HSE06, with r2SCAN's spin-orbit correction gives Ag₄(SO₄)Te [P2₁3] a calculated absorber band gap in the cell of 1.77 eV.
HSE gives Gd₃AlO₆ [Cmc2₁] a calculated smallest direct band-gap energy Eg,dir of 5.99 eV and a calculated band gap in the presence of spin-orbit coupling of 5.78 eV.
the RPA on the bulk modulus (on r2SCAN's orbitals) gives monoclinic Pt₃Si a RPA bulk modulus of 233 GPa.
G0W0 from r2SCAN (with r2SCAN's spin-orbit coupling added) predicts that Ag₂Cr₂O₇ [P-1] has a calculated Eg^dir (G0W0+SOC) of 2.46 eV and a calculated offset of the smallest direct gap above the band gap in G0W0 with SOC of 0.05 eV.
r²SCAN predicts that ScNb₂O₆ [P4₂/mnm] has a mean atomic volume of 11.9 Å³ per atom.
PBEsol+DMFT at 600 K gives Ti₄GeN₃ [P6₃/mmc] a smaller of the magnetic-ion shares of the valence and conduction band edge states in DMFT, taken as 0 when no gap exists or a wide band sets it of 0.00 %.
PBEsol+DMFT at 600 K, paramagnetic gives BaV₈O₁₆ [P-1] a maximum instantaneous local moment along a single axis (DMFT) of 2.18 μB, a largest persistent on-site moment along one axis in the paramagnetic DMFT solution of 1.93 μB and a PM-phase electronic gap within DMFT of 0.37 eV.
r2SCAN+U predicts that paraelectric LiTaO₃ has a density of 7.39 g/cm^3. Measurements on LiTaO3 (R3c) find a density of 7450 kg/m³ (single crystal, trigonal 3m).
r²SCAN predicts that MnPdSb₆ [C2/m] has a mean atomic volume of 26.9 Å³ per atom.
r²SCAN predicts that the (101) surface of HfWSi [Pnma] has a surface energy σ of 2.56 J/m^2.
r²SCAN predicts that the (110) pyrochlore Dy₂Mo₂O₇ surface has a surface energy σ of 1.39 J/m^2.
r²SCAN gives CaMn3V4O12 [Im-3] an E_form of -2.57 eV/atom.
r²SCAN gives the (0001) SrNi₄O₈ surface [R-3m] an ionisation energy of 2.23 eV.
r²SCAN gives Rb₂B₁₂H₁₂ [Fm-3] a K0 of 12 GPa.
the RPA on the volume (on r2SCAN's orbitals) gives BaLa₂H₇ [I4/mmm] an equilibrium volume V0 within the random phase approximation (RPA) of 14.63 Å³ per atom.
r²SCAN predicts that Sr4Ni3O9 [P321] (remark: the magnetic order is undecided) has a site magnetic moment (max.) of 1.62 μB, a volume magnetization μ0M of 0.04 T and a ferromagnetic stabilization energy relative to the lowest competing magnetic order of 0.0 meV per magnetic atom.